Calculated properties

We ran LDA on Sn₂GeSe₆ (#162) (at a pressure of 4.5 GPa) and found that its volume is 22.2 Å³ per atom. When Pd₃Ag₃Sn₂ (#25) is calculated with LDA, the volume is 16.3 Å³ per atom. We ran MACE-MPA-0 (machine-learned potential) on Pt₄GeSi (#187) and found that its volume is 15.3 Å³ per atom. We ran MACE-MPA-0 (machine-learned potential) on MgSnO₃ (#155) and found that its volume is 11.6 Å³ per atom.